| compound | space group | case | functional | remark | result | measured |
|---|---|---|---|---|---|---|
| Ba₄HfTiZr₂O₁₂ | I4/mmm, no. 139 | - | hybrid DFT (HSE06) | doubtful: it includes the strain energy of another functional's geometry | Ba₂HfZrO₆–Ba₂TiZrO₆ mixing energy (P4/mmm endmembers as reference) -0.287 meV per atom | - |
| AuInTe₂ | R3m, no. 160 | arsenic substitutional on tellurium (next to 3 Au and 1 In), 1 in every 14 substituted | DFT (r2SCAN) | doubtful | N(E) within ~0.4 eV of EF 0.147 states/eV per atom | - |
| Y₂ScGaAlN₅ | Cm, no. 8 | - | PET-MAD-S 1.6 (machine-learned potential) | - | transverse sound velocity vt of the polycrystalline aggregate 3.355 km s⁻¹; elastic-constant Debye temperature TD 491.7 K | - |
| SnGe₄Te₅ | R3m, no. 160 | iodine substitutional on tellurium (site 4 of 5), 6.67% I-doped | rev-vdW-DF2 | - | lattice parameter a 4.257 Å; unit cell dimension c 54.77 Å; mean distance between the dopant and its 6 nearest neighbours 3.246 Å; atomic volume change ΔΩ/Ω0 -0.062 % | - |
| LaAl₂Pb₂ | P3̄m1, no. 164 | - | DFT (PBE) | - | B0 45 GPa | - |
| rutile TiO2 | P42/mnm | (101) surface, 7.5 Å film | PET-MAD-S 1.6 (machine-learned potential) | - | E_surf 1.39 J/m2 | TiO2 (rutile, P42/mnm): mean surface energy 2.2 J/m² (surface enthalpy) |
| Au₄Pb₂P₃Sb | Cm, no. 8 | - | TPSS | doubtful: it includes the strain energy of another functional's geometry | formation energy per atom 0.05 eV atom⁻¹ | - |
| HfSSe | P3m1 | sheet, 5 layers | PET-OMat-S+D3(BJ) (machine-learned potential) | - | cleaving energy 0.43 J/m2 | - |
| TaNbN | P31m, no. 157 | neutral missing tantalum atom, relative to the pure elements, supercell of 27 atoms | MACE-MPA-0 (machine-learned potential) | - | formation energy E_f 2.46 eV | - |
| GeSi₃C₃Sn | P3m1, no. 156 | neutral missing germanium atom, relative to the pure elements, supercell of 32 atoms | MACE-MPA-0 (machine-learned potential) | - | formation energy E_f -0.79 eV | - |
| TaMoSe4 | - | neutral Ta vacancy in a sheet, 36-atom cell, from the pure elements | DFT (PBE) | - | formation energy E_f 5.05 eV | - |
| WMo₂VSe₈ | P6̄m2, no. 187 | neutral missing selenium atom (site 2 of 4), cell size N_atoms = 36 | PBE+D3(BJ) | - | average outward displacement of the defect's nearest neighbors 0.423 Å; maximum host-atom displacement 1.548 Å | - |
| CoIrNi₂Si₈ | C2/m, no. 12 | - | PET-OMat-S (machine-learned potential) | - | VRH shear modulus G 41.24 GPa; polycrystalline Young's modulus (Hill) 114.1 GPa; highest zone-center phonon frequency of the computed cell 395.9 1/cm; CoNiSi₄–IrNiSi₄ mixing energy (R3̄m endmembers as reference) 1.413 meV per atom; Poisson's ratio (Hill) 0.383; longitudinal acoustic velocity (polycrystalline average) 6.033 km s⁻¹ | - |
| B20 manganese monosilicide | - | (001) facet, 6.7 Å slab | AM05 | - | WF 4.15 eV | - |
| defect chalcopyrite zinc indium selenide | - | neutral selenium self-interstitial, cell size N_atoms = 35 | DFT (PBEsol) | - | maximum host-atom displacement 0.889 Å | - |
| InGaS₂ | R3m, no. 160 | - | PET-OMat-S+D3(BJ) (machine-learned potential) | - | C44 9.77 GPa; Poisson's ratio (Hill) 0.251 | - |